Measurements on GaN (F-43m) find a band gap of 3.23 eV (zincblende, direct, modulated photoreflectance). We ran hybrid DFT (HSE06) on zinc-blende GaN and found that its computed band gap is 2.76 eV.
When Cd2HgS2Se (space group P3m1) is calculated with PBE0, the computed band gap is 1.47 eV.
When Ge1 O2 Zn1 (space group Cmc21) is calculated with DFT (LDA), the computed band gap is 1.30 eV.
We ran DFT (PBE) on Mn2NF2Cl (space group Pmmm) (remark: not the ground state) and found that its computed band gap is 0.00 eV.